First-principles data

formula  symmetry  system  theory  result
4H-silicon carbide  P6_3mc  silver dopant on a silicon site, 4H polytype, charge -2, spin 1/2, on the hexagonal site of Si, about C1 symmetry, nucleus: Si with 4 C at 1.84 to 1.90 Å, 1.84 Å from the atom with the most spin  HSE06  integrated spin magnetization in the atom's Voronoi volume 0.015 electrons; atomic s spin population ρs (PAW sphere) -0.002 electrons; spin-up minus spin-down p occupation in the atom's PAW sphere -0.003 electrons; d contribution to the site's PAW-sphere spin magnetisation 0.011 electrons
baddeleyite (zirconia)  -  hafnium–niobium defect pair (Hf_Zr–Nb_Zr), charge -1, spin 1, about C1 symmetry, nucleus: Zr with 7 O at 2.07 to 2.26 Å, 3.43 Å from the atom with the most spin  HSE06  integrated spin magnetization in the atom's Voronoi volume 0.009 electrons; atomic s spin population ρs (PAW sphere) 0.002 electrons; d contribution to the site's PAW-sphere spin magnetisation 0.006 electrons